Calculated properties

Within PBE, Pd2InSb (space group Pmma) (-2% biaxial strain in the (010) plane) is found to have an a of 5.514 Å, a unit cell dimension b of 4.273 Å, a c-axis length of 6.966 Å, a mass per unit volume of 9.095 g/cc, a mean nearest-neighbour (NN) spacing of 2.742 Å and a shortest Sb–X distance (X in the first shell) of 2.725 Å.
the Co-Al compound CoAl2 (space group P-3m1) (P = 4 GPa) was studied in PBEsol, where its a equals 2.728 Å, its c-axis length equals 6.014 Å, its mass per unit volume equals 4.836 g/cc, its mean nearest-neighbour (NN) spacing equals 2.411 Å, its shortest Co–X distance (X in the first shell) equals 2.411 Å and its first-shell Co bond distance (max.) equals 2.411 Å.
Within LDA, Ge8Si7C (space group Cm) (uniaxially strained by -0.8% along [001]) is found to have an a of 12.60 Å, a unit cell dimension b of 3.817 Å, a c-axis length of 13.10 Å, a mass per unit volume of 4.229 g/cc, a mean nearest-neighbour (NN) spacing of 2.263 Å and a shortest Ge–X distance (X in the first shell) of 2.035 Å.
Within PBEsol, ordered Ga0.5Al0.5N (space group Pm) (ε_biax = -2.4% in the (010) plane) is found to have an a of 7.276 Å, a unit cell dimension b of 3.202 Å, a c-axis length of 7.278 Å, a mass per unit volume of 4.896 g/cc, a mean nearest-neighbour (NN) spacing of 1.888 Å and a shortest Ga–X distance (X in the first shell) of 1.914 Å.
the Pr-Fe-Sn compound PrFe5Sn (space group Pnma) was studied in PBE, where its a equals 8.293 Å, its unit cell dimension b equals 5.072 Å and its c-axis length equals 10.55 Å.
Within PBEsol, ordered Mg0.25Cd0.5Hg0.25Te (space group Cm) is found to have an a of 15.18 Å, a unit cell dimension b of 4.587 Å, a c-axis length of 7.905 Å, a mass per unit volume of 5.883 g/cc, a mean nearest-neighbour (NN) spacing of 2.795 Å and an interaxial angle β in the conventional cell of 100.1 °.
Within PBE+D3(BJ), ordered TiSnS3.5Se0.5 (space group P3m1) is found to have an a of 3.541 Å, a c-axis length of 23.17 Å and a mass per unit volume of 4.202 g/cc.
Within r²SCAN, TaNbO5 (space group Pmc21) (+3% biaxial strain in the (010) plane) is found to have an a of 3.663 Å, a unit cell dimension b of 12.15 Å, a c-axis length of 5.741 Å, a mass per unit volume of 4.601 g/cc, a mean nearest-neighbour (NN) spacing of 1.857 Å and a shortest O–X distance (X in the first shell) of 1.793 Å.
A free-standing 2D crystal of WTe2 (tungsten telluride) (uniaxial strain of +3% in the sheet plane, transverse to the shortest primitive vector) was studied in PBEsol, where its a equals 3.376 Å, its unit cell dimension b equals 6.428 Å, its mean nearest-neighbour (NN) spacing equals 2.726 Å, its out-of-plane distance between the outermost atoms equals 4.131 Å, its shortest W–X distance (X in the first shell) equals 2.684 Å and its first-shell W bond distance (max.) equals 2.868 Å.
Within PBEsol, In4Al2N3As3 (space group Pmm2) is found to have an a of 3.625 Å, a unit cell dimension b of 3.915 Å, a c-axis length of 16.16 Å, a mass per unit volume of 5.646 g/cc, a mean nearest-neighbour (NN) spacing of 2.230 Å and a shortest As–X distance (X in the first shell) of 2.420 Å.
Within PBE+U, EuCo9Si2 (europium cobalt silicide) (space group I41/amd) is found to have an a of 9.722 Å and a c-axis length of 6.322 Å.
the Co-Ag-Cu compound CoAg2Cu (space group R3m) (uniaxially strained by -2% along [0001]) was studied in PBE, where its a equals 2.770 Å, its c-axis length equals 26.45 Å, its mass per unit volume equals 9.581 g/cc, its mean nearest-neighbour (NN) spacing equals 2.616 Å, its shortest Cu–X distance (X in the first shell) equals 2.500 Å and its first-shell Cu bond distance (max.) equals 2.770 Å.
CuCrTe2 (copper chromium telluride) (space group P-3m1) was studied in PBEsol, where its a equals 4.089 Å, its c-axis length equals 5.676 Å, its mass per unit volume equals 7.489 g/cc and its mean nearest-neighbour (NN) spacing equals 2.749 Å.
InBAsSb (space group R3m) (P = 3 GPa) was studied in PBEsol, where its a equals 3.277 Å, its c-axis length equals 25.66 Å, its mass per unit volume equals 6.728 g/cc, its mean nearest-neighbour (NN) spacing equals 2.267 Å, its shortest As–X distance (X in the first shell) equals 2.004 Å and its first-shell As bond distance (max.) equals 2.004 Å.
Within PBEsol, rutile ZnF2 is found to have an a of 4.721 Å, a c-axis length of 3.138 Å, a mass per unit volume of 4.908 g/cc, a mean nearest-neighbour (NN) spacing of 2.028 Å, a shortest F–X distance (X in the first shell) of 2.028 Å and a first-shell F bond distance (max.) of 2.044 Å. As measured, it has a = 4.703, c = 3.133 Å (tetragonal) and a density of 4.95 g/cm³ (298 K).
ordered W0.5Mo0.5SeTe (space group P-6m2) (ε_biax = +0.5% in the (0001) plane) was studied in r2SCAN+D3(BJ), where its a equals 3.433 Å, its c-axis length equals 13.53 Å, its mass per unit volume equals 8.335 g/cc, its mean nearest-neighbour (NN) spacing equals 2.631 Å, its shortest W–X distance (X in the first shell) equals 2.705 Å and its first-shell W bond distance (max.) equals 2.705 Å.
Ga5AlN5As (space group Cm) was studied in PBE, where its a equals 12.41 Å, its unit cell dimension b equals 3.320 Å, its c-axis length equals 8.038 Å, its mass per unit volume equals 5.436 g/cc, its mean nearest-neighbour (NN) spacing equals 1.998 Å and its interaxial angle β in the conventional cell equals 106.3 °.
Within r²SCAN, ScGa2In3N6 (space group C2/m) is found to have an a of 5.499 Å, a unit cell dimension b of 9.564 Å, a c-axis length of 5.517 Å, a mass per unit volume of 7.425 g/cc, a mean nearest-neighbour (NN) spacing of 2.196 Å and an interaxial angle β in the conventional cell of 109.1 °.
Within PBE, YNi2Ge2 (yttrium nickel germanide) (space group I4/mmm) is found to have an a of 4.073 Å, a c-axis length of 9.817 Å, a mass per unit volume of 7.170 g/cc and a mean nearest-neighbour (NN) spacing of 2.516 Å. Experiment gives it a = 4.043, c = 9.763 Å (CeAl2Ga2 type).
HfMoN2 (hafnium molybdenum nitride) (space group P-6m2) (uniaxially strained by -2% along [1-100]) was studied in PBE, where its a equals 2.918 Å, its c-axis length equals 5.844 Å, its mass per unit volume equals 11.51 g/cc, its mean nearest-neighbour (NN) spacing equals 2.192 Å, its shortest N–X distance (X in the first shell) equals 2.156 Å and its first-shell N bond distance (max.) equals 2.318 Å.
ordered Sn0.75Ge0.25O (space group C2/m) (P = 1.5 GPa) was studied in rev-vdW-DF2, where its a equals 23.52 Å, its unit cell dimension b equals 4.502 Å, its c-axis length equals 5.124 Å, its mass per unit volume equals 6.168 g/cc, its mean nearest-neighbour (NN) spacing equals 2.076 Å and its shortest Ge–X distance (X in the first shell) equals 1.915 Å.
Within PBEsol, W3MoO12 (space group Amm2) is found to have an a of 5.321 Å, a unit cell dimension b of 10.64 Å, a c-axis length of 7.874 Å, a mass per unit volume of 6.255 g/cc, a mean nearest-neighbour (NN) spacing of 1.826 Å and a shortest O–X distance (X in the first shell) of 1.734 Å.
ordered Hf0.5Zr0.25Ti0.25O2 (space group Pmm2) (P = 4.5 GPa) was studied in r²SCAN, where its a equals 3.509 Å, its unit cell dimension b equals 7.028 Å, its c-axis length equals 5.138 Å, its mass per unit volume equals 8.178 g/cc, its mean nearest-neighbour (NN) spacing equals 1.990 Å and its shortest Ti–X distance (X in the first shell) equals 1.923 Å.
Cd2PI (space group R3m) (ε_biax = -1.5% in the (0001) plane) was studied in PBE+D3(BJ), where its a equals 4.304 Å, its c-axis length equals 22.79 Å, its mass per unit volume equals 5.215 g/cc, its mean nearest-neighbour (NN) spacing equals 2.592 Å, its shortest Cd–X distance (X in the first shell) equals 2.450 Å and its first-shell Cd bond distance (max.) equals 2.490 Å.
the Co-Pd compound CoPd (space group R-3m) (P = 4.5 GPa) was studied in PBEsol, where its a equals 2.620 Å, its c-axis length equals 12.60 Å, its mass per unit volume equals 11.00 g/cc, its mean nearest-neighbour (NN) spacing equals 2.588 Å, its shortest Pd–X distance (X in the first shell) equals 2.588 Å and its first-shell Pd bond distance (max.) equals 2.620 Å.
PbSrZr2O6 (space group P4/mmm) (at 6 GPa) was studied in PBE, where its a equals 4.128 Å, its c-axis length equals 8.261 Å, its mass per unit volume equals 6.762 g/cc, its mean nearest-neighbour (NN) spacing equals 2.230 Å, its shortest Zr–X distance (X in the first shell) equals 2.057 Å and its first-shell Zr bond distance (max.) equals 2.074 Å.
ordered TiSi0.75Ge0.25 (space group P2/m) was studied in PBE, where its a equals 4.374 Å, its unit cell dimension b equals 3.653 Å, its c-axis length equals 7.592 Å, its mass per unit volume equals 4.785 g/cc, its mean nearest-neighbour (NN) spacing equals 2.620 Å and its interaxial angle β in the conventional cell equals 94.67 °.
InGaZnO4 (space group R3m) (-0.5% uniaxial strain along [11-20]) was studied in PBEsol, where its a equals 3.319 Å, its c-axis length equals 25.84 Å, its mass per unit volume equals 6.369 g/cc, its mean nearest-neighbour (NN) spacing equals 1.984 Å, its shortest Zn–X distance (X in the first shell) equals 1.971 Å and its first-shell Zn bond distance (max.) equals 1.995 Å. When InGaZnO4 (R-3m) is measured, the density is 6.1 g/cm³ (single crystal, epitaxial film, X-ray reflectivity).
In2Ga3P4As (space group Imm2) (-1.6% biaxial strain in the (010) plane) was studied in PBE, where its a equals 3.984 Å, its unit cell dimension b equals 4.089 Å, its c-axis length equals 28.31 Å, its mass per unit volume equals 4.592 g/cc, its mean nearest-neighbour (NN) spacing equals 2.442 Å and its shortest In–X distance (X in the first shell) equals 2.523 Å.
ordered Sn0.5Ge0.5Pb3 (space group P-42m) (P = 6 GPa) was studied in PBEsol, where its a equals 6.395 Å, its c-axis length equals 6.502 Å, its mass per unit volume equals 8.958 g/cc, its mean nearest-neighbour (NN) spacing equals 2.722 Å and its average of the 4 shortest interatomic distances from the Pb site equals 2.806 Å.
Within PBEsol, Mn3Co3Ga2N2 (manganese cobalt gallium nitride) (space group Pmmm) (ε_biax = -1% in the (100) plane) is found to have an a of 3.722 Å, a unit cell dimension b of 3.676 Å, a c-axis length of 7.330 Å, a mass per unit volume of 8.431 g/cc, a mean nearest-neighbour (NN) spacing of 1.985 Å and a shortest Co–X distance (X in the first shell) of 1.819 Å.
Within PBE, K5NBr2 (space group P4/mmm) (P = 0.5 GPa) is found to have an a of 4.788 Å, a c-axis length of 11.64 Å, a mass per unit volume of 2.299 g/cc, a mean nearest-neighbour (NN) spacing of 3.122 Å, a shortest K–X distance (X in the first shell) of 2.879 Å and a first-shell K bond distance (max.) of 3.865 Å.